## F dopant at the O site of amorphous In-Zn-O with cation ratio In:Zn = 1:3
DD-PBE0 results
remark: a learned potential made the glass; not checked against measurements; the sites that gave a value needn't be typical; some of the neutral vacancies are shallow in r2SCAN, and may ionise in a larger cell
standard deviation over sites of the Fermi level, counted upwards from the conduction band minimum, at which the ion takes two electrons and parts into a neutral O vacancy and a distant ion (charge +1): 0.17 eV